[vdW-DF-cx] wurtzite magnesium telluride, Ge_Te defect, 1 out of 18: M_tot per cell = 1.998 μB, largest local spin magnetic moment μ_spin = 0.528 μB
[PBEsol] PdAg3, (100) film, about 12 Å thick ({0001} on the underlying hexagonal axes), with Au for the outermost Ag: avg. NN distance rNN = 2.802 angstrom, vertical distance between the top and bottom atoms = 9.319 angstrom, distance from a substituted site to the nearest host atom in the film = 2.804 angstrom
[PBEsol] LaRhGe, (11-20) surface slab, approximately 8 Å thick, indexed in the ordered unit cell, with Sn on the outermost Ge sites: avg. NN distance rNN = 2.651 angstrom, vertical distance between the top and bottom atoms = 7.530 angstrom, distance from a substituted site to the nearest host atom in the film = 2.633 angstrom
[r2SCAN] ScV4Ru5 (space group P4/mmm, #123), (110) surface plane, slab thickness = 8.5 Å: avg. NN distance rNN = 2.485 angstrom, geometric slab thickness excluding atomic radii = 7.209 angstrom, minimum nearest-neighbour distance = 2.341 angstrom
[HSE06] Pd6Ge2As (space group P-62m, #189), (10-10) surface plane, slab thickness = 17.8 Å: vacuum work function = 4.66 eV
[HSE06] CaPdAlSi2 (space group I-4m2), (100) surface, 8.1 Å film (remark: doubtful): DOS within ~0.2 eV of EF = 0.268 states/eV per atom
[PBEsol] Ni2Si (space group Pmmn), neutral Si-on-Ni antisite (13-fold site), 36-atom cell, Si-rich: E_f = 0.65 eV
[LDA] Sc3Cu2Al7 (space group C2/m, #12): DOS within ~0.4 eV of EF = 0.418 states/eV per atom
[PBEsol] K2NaLiPbO4 (space group Cm, #8): formation energy from the elements = -1.35 eV atom⁻¹
[HSE06] Ca3IrSn3 (space group C2/m, #12), (110) surface plane, slab thickness = 8.4 Å: DOS within ~0.2 eV of EF = 0.296 states/eV per atom
[MACE-MPA-0 (machine-learned potential)] IrNi2RuCu2 (space group C2/m, #12): bulk modulus B = 210 GPa
[HSE06] TiMnRhGe (space group F-43m, #216): theoretical Eg (direct) = 1.530 eV, directional harmonic mean hole mass ⟨1/mh*⟩⁻¹ = 0.358 mₑ
[PET-OMat-S (machine-learned potential)] MgSbSe2I (space group C2/m, #12): lowest zone-center optical phonon frequency (negative if imaginary) = 34.69 cm⁻¹
[rSCAN] cubic inverse perovskite Ca3GeO, Na_Ca defect, 1 out of 24 (remark: doubtful: it includes the strain energy of another functional's geometry): substitution energy = 0.84 eV
[PBEsol] HfNi2Si2 (space group I4/mmm, #139): formation energy from the elements = -0.83 eV atom⁻¹
[r2SCAN] BaGa (space group P6_3/mmc, #194): DOS within ~0.4 eV of EF = 0.869 states/eV per atom
[r2SCAN] Cd4GeSiO8 (space group P2/m, #10), Ge_i× defect, supercell of 28 atoms: largest displacement of a host atom = 0.567 angstrom
[HSE06] spinel nickel germanate, Pd_Ni defect, 1 out of 8 (remark: doubtful): M_tot per cell = 12 μB
[LDA] rhombohedral arsenic, nanosheet, 2 layers thick (remark: doubtful): cleavage energy = 0.63 J/m^2
[PBEsol] Y4SiAsS2 (space group P2/m, #10), Ge_Si defect, 1 out of 4: substitution energy = -0.34 eV
[HSE06] TiNbMnRu (space group P4mm, #99), vanadium dopant on a manganese site, 1 out of 8: DOS within ~0.4 eV of EF = 0.290 states/eV per atom
[r2SCAN] V3S4 (trivanadium tetrasulfide) (space group C2/m, #12), (010) surface plane, slab thickness = 6.4 Å (remark: not the ground state): electron affinity = 4.85 eV
[r2SCAN+rVV10] β-tungsten monoboride: DOS within ~0.2 eV of EF = 0.372 states/eV per atom, average band velocity magnitude at EF = 6.916 10⁵ m/s
[r2SCAN+rVV10] Fe3Co2Pd (space group P4/mmm, #123): DOS within ~0.2 eV of EF = 0.426 states/eV per atom, spin polarization around the Fermi energy = -43.07 %, largest local spin magnetic moment μ_spin = 3.199 μB